Computed values

Calculations on La4CoSnBi in Cmcm with r²SCAN yield a colour CIELAB (L*) of 73, a colour CIELAB (a*) of -1, a colour CIELAB (b*) of 4 and a colour CIELAB (C*) of 4.
Calculations on Ca2Rh2Ge in C2/c with r²SCAN yield a volume of 20.5 Å³ per atom.
With HSE06, we obtain for C6H16ClN in P31c, No. 159 a calculated least direct gap of 7.35 eV and a calculated band gap with spin-orbit coupling of 7.11 eV.
With r²SCAN, we obtain for Sr2MnAlS5 in P1, No. 1 a formation energy of -1.69 eV per atom.
With r2SCAN+rVV10, we obtain for C3H8CaNO7P in P21 a field gradient Vzz (N) of 2.51 ×10²¹ V/m², a field gradient's asymmetry (N) of 0.81, a quadrupole coupling size (N) of 1.24 MHz and a highest NQR line (N) of 1.18 MHz.
With r²SCAN, we obtain for NbMnRh6 in P4/mmm, No. 123 a volume of 14.1 Å³ per atom.
With HSE06, we obtain for KNaAgBr3 in P2_1/m, No. 11 a calculated band gap of 3.59 eV.
With r2SCAN+rVV10 shifted to the HSE06 gap, we obtain for RuBi4Cl2 in I4/m, No. 87 a refractive index at 589 nm (across c) of 3.98 and a refractive index at 589 nm (along c) of 4.27.
With r2SCAN+U, we obtain for Ni5Sb(PO4)6 in R3 a bulk over shear modulus of 2.07, a longitudinal sound speed of 6.71 km/s, a transverse sound speed of 3.63 km/s, a mean sound speed of 4.05 km/s, a Debye temperature of 528 K and a minimum lattice thermal conductivity of 1.5 W/(m K).
Calculations on LaMg6Si2 in P4/mmm, No. 123 with r²SCAN yield a colour CIELAB (L*) of 86, a colour CIELAB (a*) of -1, a colour CIELAB (b*) of 2 and a colour CIELAB (C*) of 2.
Calculations on NiPt(NH3)4(C2O4)2·4H2O in I222, No. 23 with r2SCAN+U+rVV10 yield a density of 2.52 g/cm³.
Calculations on Sc3P2Te in P-3m1, No. 164 with r²SCAN yield a volume of 20.8 Å³ per atom.
With HSE06, we obtain for YCu6O8Br in Fm-3m a calculated band gap of 0.00 eV.
Calculations on Rb8O3F2 in C2/m with r2SCAN+rVV10 yield an electron mass (along b) of 0.43 m_e, an electron mass (at 24° from [10−1]) of 0.45 m_e and an electron mass (at 15° from [101]) of 0.46 m_e.
With r2SCAN+rVV10, we obtain for Se3S2 in Cc, No. 9 a volume of 32.5 Å³ per atom.
Calculations on Ru-99 Mossbauer data on AgRuSbO6 in C2/c, No. 15 with r²SCAN yield an isomer shift against Ru metal (Ru) of 0.08 mm/s, a quadrupole coupling (Ru) of 0.20 mm/s, a field gradient Vzz (Ru) of 2.57 ×10²¹ V/m² and a field gradient's asymmetry (Ru) of 0.63.
Calculations on Cr(N2H5)2(SO4)2 (chromium(II) hydrazinium sulfate) in P-1, No. 2 with r2SCAN+rVV10 yield an electrons per atom (filled shells, Cr 3d) of 4.4, a band centre from the valence band top (filled shells, Cr 3d) of -1.70 eV, an electrons per atom (filled shells, N 2p) of 3.5, a band centre from the valence band top (filled shells, N 2p) of -9.22 eV, an electrons per atom (filled shells, H 1s) of 0.4 and a band centre from the valence band top (filled shells, H 1s) of -9.86 eV.
Calculations on Nb2Ni3Si in P6_3/mmc, No. 194 with r²SCAN yield a site moments (Nb) of 0.56 μB and a site moments (Ni) of 0.56 μB.
Calculations on manganese dicyanamide (MnC4N6) with r²SCAN yield a calculated least direct gap of 2.94 eV.
Calculations on BaSr2RuO5 in Immm, No. 71 with r²SCAN yield an elastic constant (C44) of 61.8 GPa, an elastic constant (C55) of 54.4 GPa and an elastic constant (C66) of 28.7 GPa.
With r²SCAN, we obtain for Ta5Nb4Rh2 in C2/m an elastic constant (C11) of 308 GPa, an elastic constant (C12) of 177 GPa, an elastic constant (C13) of 153 GPa, an elastic constant (C22) of 309 GPa, an elastic constant (C23) of 151 GPa and an elastic constant (C33) of 325 GPa.
Calculations on YCr(PO4)2 in P-3m1, No. 164 with r2SCAN+U shifted to the HSE06 gap yield an onset of direct absorption at 1 per μm of 5.57 eV, a calculated onset above band gap of 0.38 eV, an onset of direct absorption at 10 per μm of 5.91 eV, a direct absorption at 589 nm of 0.00 per μm and an efficiency of an ideal solar cell 0.5 μm thick by direct absorption of 0.0 %.
With HSE06, we obtain for Ca2MnAl2Si4BO16 in P-1, No. 2 a sizes of the largest moments within atomic spheres (Mn) of 4.13 μB and a sizes of the largest moments within atomic spheres (O) of 0.74 μB.
With r²SCAN, we obtain for Ni3V2Se8 in Pbam, No. 55 an electron effective mass of 1.30 electron masses.
With r2SCAN+rVV10, we obtain for CsNa2BSe3 in Pmmn, No. 59 an electron density of states mass of 2.9 m_e, an effective density of conduction states at 300 K of 1.2e+20 per cm³, a distance to the next conduction band of 0.02 eV, a hole mass of 1.1 m_e, a hole density of states mass of 1.6 m_e and an effective density of valence states at 300 K of 5.1e+19 per cm³.
Calculations on YNi5Sn2 in Immm, No. 71 with r²SCAN yield a permittivity at 633 nm (ε1) of -5.1 and a permittivity at 633 nm (ε2) of 12.
With r2SCAN+rVV10, we obtain for TlPb2Cl6 in P4_2/mnm, No. 136 a volume of 32.1 Å³ per atom.
Calculations on CaYAgTe2S in Cmcm, No. 63 with r2SCAN+rVV10 yield a field gradient Vzz (Ag) of -0.23 ×10²¹ V/m², a field gradient's asymmetry (Ag) of 0.58, a field gradient Vzz (Ca) of -0.71 ×10²¹ V/m², a field gradient's asymmetry (Ca) of 0.10, a quadrupole coupling size (Ca) of 0.698 MHz and a highest NQR line (Ca) of 0.149 MHz.
Calculations on SrZn3As3 in P6_3/m, No. 176 with r2SCAN+rVV10 yield a resistivity times mean free path along worst axis of 45.7 ×10⁻¹⁶ Ω m².
With r²SCAN, we obtain for Mg6AgSn5 in Cmmm, No. 65 a states at Fermi level with spin-orbit coupling of 0.33 per eV per atom.
With r2SCAN+rVV10 shifted to the HSE06 gap, we obtain for Cs2Gd2TeS3 in P3m1 a refractive index at 589 nm (across c) of 2.64 and a refractive index at 589 nm (along c) of 2.43.
Calculations on Mg5Ga5Sn in P-6m2, No. 187 with r²SCAN yield an absorption of a small sphere in water (400 to 700 nm) of 6.6 μm²/μm³ and an absorption of a small sphere in water (700 to 1350 nm) of 1.8 μm²/μm³.